DFT results

| Compound | Symmetry | System | Functional | Formation energy of a 5 nm particle, from slabs that a learned potential alone relaxed [eV per atom] |
|---|---|---|---|---|
| Rh2Mg2U | I4/mmm | face: (0 0 1) | r2SCAN, with faces that PET-OMat relaxed and DFT didn't | -0.357 |